DFT results

## low-density a-InGaZnO4 (ρ = 5.53 g/cm³), O atom (bonded to 2 In and 2 Zn at 2.03 to 2.19 Å), no defects, quench #7
LAK on r²SCAN geometries results
remark: such values missed their lab check; a learned potential made the glass
quadrupole coupling C_Q of ¹⁷O: -3.41 MHz